DFT results

With DFT-r2SCAN, we obtain for LaCoAl in C2/m, No. 12 a colour CIELAB (L*) of 76, a colour CIELAB (a*) of 1, a colour CIELAB (b*) of -1 and a colour CIELAB (C*) of 1.

Calculations on Ca2Pt2Ag in C2/c, No. 15 with DFT-r2SCAN yield a colour CIELAB (L*) of 73, a colour CIELAB (a*) of 0.00, a colour CIELAB (b*) of 0.00 and a colour CIELAB (C*) of 0.00.

With DFT-r2SCAN, we obtain for GdScGe in I4/mmm a colour CIELAB (L*) of 75, a colour CIELAB (a*) of 1, a colour CIELAB (b*) of 5 and a colour CIELAB (C*) of 6.

Calculations on TbGa3 in P63/mmc, No. 194 with DFT-r2SCAN yield a colour CIELAB (L*) of 85, a colour CIELAB (a*) of -1, a colour CIELAB (b*) of 0.00 and a colour CIELAB (C*) of 1.

Calculations on Ni3Au2Ga2 in R-3m, No. 166 with DFT-r2SCAN yield a colour CIELAB (L*) of 78, a colour CIELAB (a*) of 2, a colour CIELAB (b*) of 13 and a colour CIELAB (C*) of 14.

With DFT-r2SCAN, we obtain for Ti5NbSb2 in P-4m2, No. 115 a colour CIELAB (L*) of 80, a colour CIELAB (a*) of 0.00, a colour CIELAB (b*) of 6 and a colour CIELAB (C*) of 6.

With DFT-r2SCAN, we obtain for Mg2NiIn in P63/mmc, No. 194 a colour CIELAB (L*) of 79, a colour CIELAB (a*) of 4, a colour CIELAB (b*) of -5 and a colour CIELAB (C*) of 6.

With DFT-r2SCAN, we obtain for PdPt4Au2 in Cmmm a colour CIELAB (L*) of 87, a colour CIELAB (a*) of 0.00, a colour CIELAB (b*) of 4 and a colour CIELAB (C*) of 4.

With DFT-r2SCAN, we obtain for Pd3AuSn2 in Pmc21, No. 26 a colour CIELAB (L*) of 78, a colour CIELAB (a*) of 2, a colour CIELAB (b*) of 6 and a colour CIELAB (C*) of 6.

With DFT-r2SCAN, we obtain for ScFeP in P-62m, No. 189 a colour CIELAB (L*) of 74, a colour CIELAB (a*) of 1, a colour CIELAB (b*) of 1 and a colour CIELAB (C*) of 1.

Calculations on PdAg4Au2 in Cmmm with DFT-r2SCAN yield a colour CIELAB (L*) of 82, a colour CIELAB (a*) of 3, a colour CIELAB (b*) of 10 and a colour CIELAB (C*) of 10.

Calculations on VRuRh6 in P4/mmm, No. 123 with DFT-r2SCAN yield a colour CIELAB (L*) of 90, a colour CIELAB (a*) of 0.00, a colour CIELAB (b*) of 0.00 and a colour CIELAB (C*) of 1.

With DFT-r2SCAN, we obtain for Sr3Cu4Zn7 in C2/m a colour CIELAB (L*) of 83, a colour CIELAB (a*) of 0.00, a colour CIELAB (b*) of 4 and a colour CIELAB (C*) of 4.

Calculations on ErRh3Si2 in P6/mmm, No. 191 with DFT-r2SCAN yield a colour CIELAB (L*) of 84, a colour CIELAB (a*) of -8, a colour CIELAB (b*) of 19 and a colour CIELAB (C*) of 20.

Calculations on CuSnTe2 in P2/m, No. 10 with r²SCAN+rVV10 yield a colour CIELAB (L*) of 74, a colour CIELAB (a*) of -1, a colour CIELAB (b*) of 0.00 and a colour CIELAB (C*) of 1.

With DFT-r2SCAN, we obtain for Nb2CuGa in P4/mmm, No. 123 a colour CIELAB (L*) of 77, a colour CIELAB (a*) of 2, a colour CIELAB (b*) of -3 and a colour CIELAB (C*) of 3.

Calculations on Sc2VInC in P4/mmm, No. 123 with DFT-r2SCAN yield a colour CIELAB (L*) of 75, a colour CIELAB (a*) of 0.00, a colour CIELAB (b*) of 0.00 and a colour CIELAB (C*) of 0.00.

Calculations on YAgZnGa2 in I-4m2 with DFT-r2SCAN yield a colour CIELAB (L*) of 75, a colour CIELAB (a*) of 1, a colour CIELAB (b*) of 3 and a colour CIELAB (C*) of 3.

With DFT-r2SCAN, we obtain for Ti2CrNi in Fm-3m, No. 225 a colour CIELAB (L*) of 79, a colour CIELAB (a*) of -1, a colour CIELAB (b*) of -1 and a colour CIELAB (C*) of 2.

With DFT-r2SCAN, we obtain for ScZrAu2 in Pm, No. 6 a colour CIELAB (L*) of 77, a colour CIELAB (a*) of 1, a colour CIELAB (b*) of 8 and a colour CIELAB (C*) of 8.

Calculations on CaY6Te8 in Fm-3m, No. 225 with r²SCAN+rVV10 yield a colour CIELAB (L*) of 47, a colour CIELAB (a*) of -3, a colour CIELAB (b*) of -23 and a colour CIELAB (C*) of 23.

With DFT-r2SCAN, we obtain for NbIr in P21/m, No. 11 a colour CIELAB (L*) of 78, a colour CIELAB (a*) of 0.00, a colour CIELAB (b*) of -1 and a colour CIELAB (C*) of 1.

Calculations on Sr2Au2Sb in Immm with r²SCAN+rVV10 yield a colour CIELAB (L*) of 76, a colour CIELAB (a*) of -6, a colour CIELAB (b*) of -2 and a colour CIELAB (C*) of 7.

With DFT-r2SCAN, we obtain for Ba2Cu2Zn3 in C2/m, No. 12 a colour CIELAB (L*) of 81, a colour CIELAB (a*) of 0.00, a colour CIELAB (b*) of 3 and a colour CIELAB (C*) of 3.